1. YAl (Cmcm), (001) surface, 11.0 Å film: HSE12+SOC calculated band-gap energy 0.00 eV
2. MnInF3 (Ama2, no. 40), (1 0 0) surface plane, 8.1 Å thick film: HISS (remark: not the ground state) calculated band-gap energy 3.62 eV
3. BiMgO3 (R-3, no. 148), (11-20) surface plane, 11.1 Å thick film: MS0 calculated band-gap energy 1.48 eV
4. PdMnS2 (R-3m, no. 166), (11-20) surface plane, 9.3 Å thick film: N12 calculated band-gap energy 0.00 eV
5. PtAgBi2 (P-3m1), (11-20) surface, 8.9 Å film: DFT-LDA calculated band-gap energy 0.00 eV
6. CoNiCuAl3 (P4mm), (110) surface, 8.1 Å film: PBEsol+DMFT calculated band-gap energy 0.00 eV
7. PdBa2Ge, (11-20) slab, around 9 Å in thickness, indices relative to the ordered structure's axes, outermost Pd exchanged for Au: r²SCAN calculated band-gap energy 0.00 eV
8. NiMnSe2 (P-3m1, no. 164), (10-10) surface plane, 12.6 Å thick film: r²SCAN calculated band-gap energy 0.00 eV
9. GaSiO3 (P-31m, no. 162): M05 calculated band-gap energy 6.12 eV
10. Ta10Nb (C2/m), (001) surface, 21.3 Å film: r2SCAN+SOC calculated band-gap energy 0.00 eV
11. MoRbPO5Cl (P4/nmm, no. 129), (1 0 0) surface plane, 12.9 Å thick film: r²SCAN calculated band-gap energy 1.19 eV
12. Ru3GaAl2 (Cmmm), (010) surface, 6.3 Å film: DFT-LDA calculated band-gap energy 0.00 eV